[hybrid DFT (HSE06)] Pd4AuCu, thin (110)-oriented layer, thickness ~12 Å, Ag replacing the outermost Au atoms: work function = 4.90 eV